compound, space group, system, method, remark, result
Ca2Ag17, R-3m, (11-23) surface, r²SCAN, -, surface energy σ 0.9 J/m²
vanadium fluoride (VF2), Pnma, -, r²SCAN, -, compression modulus 41 GPa
Bi5As11O23, P1, -, r2SCAN+rVV10, -, compression modulus 30 GPa
NaH2S3, P1, -, r2SCAN+rVV10, -, average volume per atom 19 A^3/atom
BiMo2O7(O3), P21/m, -, HSE, -, calculated band-gap energy 3.2 eV
hafnium indium carbide (Hf3In2C2), P-3m1, -, r²SCAN, -, calculated density 10.74 g/cc; cohesive energy (E_coh) 6.37 eV per atom; DOS at E_F 0.321 per eV per atom
CrSn6Ge6Te13, P1, (100) facet, r²SCAN, perhaps lowered by a distortion, surface energy σ 0.2 J/m²
zirconium lead carbide (Zr4Pb2C3), P-3m1, -, r2SCAN+rVV10, -, calculated density 8.75 g/cc; cohesive energy (E_coh) 6.68 eV per atom; DOS at E_F 0.274 per eV per atom